PET-OMat-S (machine-learned potential) run on K2NaAlAsP [Ima2] finished: formation energy per atom = -0.57 eV/atom
DFT-r2SCAN run on ordered NbAs₁.₅P₀.₅ [Cm] finished: formation energy per atom = -0.64 eV/atom
r²SCAN+SOC run on BiTl [F4̄3m] (remark: doubtful: it includes the strain energy of another functional's geometry) finished: formation energy per atom = 0.09 eV/atom
DFT-PBEsol run on Al₂NiRh [P4/mmm] finished: formation energy per atom = -0.84 eV/atom
DFT-PBE run on Mg2Sn2As3 [R3m] finished: formation energy per atom = -0.21 eV/atom
MACE-MPA-0+D3(BJ) (machine-learned potential) run on ScGaO3 [R3c] finished: formation energy per atom = -2.89 eV/atom
DFT (LDA) run on CuGaS2 [P3m1] (remark: doubtful: it includes the strain energy of another functional's geometry) finished: formation energy per atom = -0.58 eV/atom
PET-MAD-S 1.6 (machine-learned potential) run on ordered Cs₀.₂₅K₀.₇₅ [P4/mmm] finished: formation energy per atom = 0.00 eV/atom
RPBE run on HfNi₂Sb [P6₃/mmc] (remark: doubtful: it includes the strain energy of another functional's geometry) finished: formation energy per atom = -0.43 eV/atom
DFT-r2SCAN run on Ac₄Br₃ClO₄ [I4mm] finished: formation energy per atom = -3.40 eV/atom
DFT-PBE run on LaMnSi₂ [Cmcm] finished: formation energy per atom = -0.62 eV/atom
PET-OMAD-S+D3(BJ) (machine-learned potential) run on BiSbTe3 [R3m] finished: formation energy per atom = -0.17 eV/atom
DFT-r2SCAN run on Al₂GaSb₃ [Imm2] (remark: doubtful: it includes the strain energy of another functional's geometry) finished: formation energy per atom = -0.24 eV/atom
DFT-PBEsol run on LaTh3Zn2 [Fmm2] finished: formation energy per atom = -0.12 eV/atom
MACE-MPA-0 (machine-learned potential) run on Al₆NiPt₂Ru₃ [Cmmm] finished: formation energy per atom = -0.84 eV/atom
SevenNet-0 (machine-learned potential) run on Mo₂W [Fmmm] finished: formation energy per atom = -0.02 eV/atom
PET-OMat-S (machine-learned potential) run on Al₂Ga₄GeLi₄Sn [Cm] finished: formation energy per atom = -0.19 eV/atom
DFT-PBEsol run on ordered Si₀.₅Ge₀.₂₅Sn₀.₂₅ [P3m1] (remark: doubtful: it includes the strain energy of another functional's geometry) finished: formation energy per atom = 0.11 eV/atom
MACE-MPA-0 (machine-learned potential) run on hexagonal B₂Re finished: formation energy per atom = -0.44 eV/atom
r²SCAN+rVV10 run on ordered W₀.₅Mo₀.₅Se₂ [Pmmn], nanosheet, 1 ML (remark: doubtful: it includes the strain energy of another functional's geometry) finished: formation energy per atom = -0.61 eV/atom
DFT-PBEsol run on ScPdZnAl [F-43m] (remark: doubtful: it includes the strain energy of another functional's geometry) finished: formation energy per atom = -0.67 eV/atom
PET-OMAD-S (machine-learned potential) run on GaInSSe, nanosheet finished: formation energy per atom = -0.52 eV/atom
DFT-PBE run on In₄O₁₂ScY₃ [R3] finished: formation energy per atom = -2.52 eV/atom
PBE+D3(BJ) run on InGa5Se4S2 [Cm] finished: formation energy per atom = -0.60 eV/atom